| Compound | Case | Functional | Remark | Result |
|---|---|---|---|---|
| monoclinic HfO$_2$ | interstitial C atom, net spin 0 μB at charge 0 and 1 μB at charge -1, in a metastable form at charge -1 | DD-r2SCAN | one charge is never the lowest (negative U) | mass-weighted displacement ΔQ between charge states 0 and -1 4.23 amu^½ Å; largest atomic displacement between the 0 and -1 charge states 0.43 Å |
| amorphous SiO2 with 4.1 OH per nm² | reaction O-H* + Ta(NMe2)5 → O-Ta(NMe2)4* + HNMe2 (Ta(NMe2)5 = pentakis(dimethylamido)tantalum) at a full inhibitor layer of (dimethylamino)trimethylsilane (bound by SiMe3(NMe2) + H* → SiC3H9* + C2H7N; 2.8 per nm²), less one molecule per cell,, 1.45 nm² cell, gas at 10 Pa | transition-state theory on r2SCAN+rVV10 | not checked against measurements; one patch of a glass that a learned potential made; the slab has a lower form; with estimated vibrations | log10 of the net turnover frequency in s⁻¹ at 150 °C, neglecting competing reactions -5.1; log10 of the net turnover frequency in s⁻¹ at 250 °C, neglecting competing reactions -5.0; log10 of the net turnover frequency in s⁻¹ at 350 °C, neglecting competing reactions -4.9 |
| one Cl atom replacing one O atom in amorphous In-Ga oxide (In:Ga atomic ratio 1:5) | at an O site originally bonded to Ga at 1.87 Å, Ga at 1.89 Å, In at 2.13 Å | HSE06 hybrid DFT | a learned potential made the glass; not checked against measurements; one site in one model; includes a lasting rearrangement of the glass | reaction energy for filling the oxygen vacancy with ½Cl$_2$ (charge state 0 → +1, Fermi level at the CBM, negative if favorable) -1.74 eV |
| an N vacancy near the interface of Si3N4 on the polar faces of GaN | 3.4 Å into the amorphous Si3N4 from interface 1, the Ga face, (0001), of GaN against Si3N4, at a site bonded to 3 Si | HISS | one site in one model; the same calculation in HSE06 missed its lab check | effective correlation energy U (negative for negative-U behavior), charge state 0 0.45 eV |
| reaction of [Fe(H$_2$O)$_6$]²⁺ with C$_2$H$_2$N$_3$⁻ in water to give [Fe(C$_2$H$_2$N$_3$)(H$_2$O)$_5$]⁺ and H$_2$O | ligand, in any protonation state: 1,2,4-triazole | ωB97M-V/C-PCM//B3LYP-D4 with no outer waters | the same calculation in ωB97M-V/SMD missed its lab check | log10 of the association constant at 25 °C 10.5 |
| thermal ALD of Ru on Ru(0001) from [RuCl2(CO)3]2, then NH3, then H2 | doses: 10 Pa for 2 s then 100 Pa for 10 s then 100 Pa for 10 s, with 5 s purges | a mean-field microkinetic model on RPBE//rev-vdW-DF2 (worse than guessing on published processes) | this model missed its lab check; the model has no sink for the precursor's carbon, so any that stays limits growth; self-limited growth | net areal density of Ru atoms added per cycle at 100 °C 0.27 atoms/nm²; net areal density of Ru atoms added per cycle at 200 °C 1.2 atoms/nm²; net areal density of Ru atoms added per cycle at 300 °C 1.7 atoms/nm² |
| an interstitial N2 molecule in amorphous Ga-Zn oxide (Ga:Zn = 5:1) | at a site beside a void where it rests at charge 0 as an N2 molecule, with N bonded to no metal, and N bonded to no metal, Fermi level at the conduction band minimum, against N2 gas | DD-PBE0 | a learned potential made the glass; not checked against measurements; without dispersion; one site in one model | formation energy of the defect in the 0 charge state 1.48 eV |
| (11-20)-plane 180° domain wall of wz-AlN | the armchair inversion boundary, at -2% biaxial strain across the polar axis | r2SCAN+rVV10 | not checked against measurements; small changes of the gap are unreliable | calculated bandgap energy (of a single domain, on the supercell's k-mesh) 5.26 eV; calculated bandgap energy (with the walls, on the supercell's k-mesh) 5.17 eV; VBM shift relative to a single domain 0.08 eV; conduction band edge energy referenced to the single-domain conduction band edge -0.01 eV |
| gaseous NiI | - | PBE0-D3(BJ) | spin-orbit coupling is treated only roughly | electric dipole moment 4.32 D; HOMO energy, E$_{HOMO}$ -6.65 eV; calculated E$_{gap}$ (HOMO-LUMO) 3.74 eV; zero-point vibrational energy 1.6 kJ mol⁻¹; S⦵(298 K) 261 J/(mol K); harmonic frequency of the strongest IR band 274 cm⁻¹ |
| gas-phase reaction Ge(hfac)2 → Ge(hfac) + hfac | hfac: hexafluoroacetylacetonato | r2SCAN-D4//PBE0-D3(BJ) | not checked against measurements | ΔH$_{diss}$(298 K) of the bond 311.3 kJ mol⁻¹ |
| gas-phase DEA reaction SbOCl$_3$ + e⁻ → SbOCl$_2$⁻ + Cl | - | B2GP-PLYP-D3(BJ)//ωB97X-D3(BJ) | not checked against measurements | thermochemical onset at 0 K -1.47 eV |
| reaction CH$_3$C(CH)CH$_2$* + O* → CH$_3$C(CH)CH* + OH* on the W(110) surface | - | r2SCAN+rVV10//rev-vdW-DF2 | the same calculation in rev-vdW-DF2 missed its lab check | reaction barrier referenced to the separately adsorbed reactants 1.38 eV |
| dissociative electron ionisation of an isolated (SiH$_3$)$_2$O molecule into SiH$_3$⁺, neutral SiH$_3$O and 2 outgoing electrons | - | r2SCAN-D4//ωB97X-D3(BJ) | not checked against measurements | thermochemical onset at 0 K 13.48 eV |
| adsorbate-free Cu(111) | surface Cu atom (bonded to 9 Cu, and to Br and Ti of the adsorbate; 0.1 Å above the adsorbate-free surface's top heavy atom; one of 2 alike) beside intact adsorbed TiBr4, coverage 1.14 per nm² | PBEsol ΔSCF on r2SCAN+rVV10 geometries | its lab check passed, but had no case like this | BE(Cu 2p3/2) relative to the Fermi edge with single-line experimental calibration 932.65 eV; Cu 2p3/2 BE shift from the substrate signal -0.16 eV |
| w-GaN with 12.5% Zr and 4.17% compensating vacancies on the cation sublattice | stress-free, one quasi-random Ga40Zr6N48 cell, single domain | DFT (PBEsol) | not checked against measurements | elastic constant C$_{11}$ 284 GPa; elastic constant C$_{12}$ 125 GPa; elastic constant C$_{13}$ 97 GPa; elastic constant C$_{33}$ 264 GPa; elastic constant C$_{44}$ 77 GPa |
| perovskite (SrTiO$_3$)_4 containing 1 Sr-site La and 1 Ti-site Al | lowest arrangement found, (001) film at +1% biaxial strain, space group P1, pseudocubic axes a ≤ b | DFT-LDA | not checked against measurements; for one orientation of the dopants; omits the quantum motion that keeps real SrTiO3 non-polar; includes local shifts around the defects | average a-axis polar displacement of titanium atoms 0.019 Å; polar displacement parallel to b averaged over titanium sites 0.005 Å; c component of the average Ti polar displacement 0.007 Å |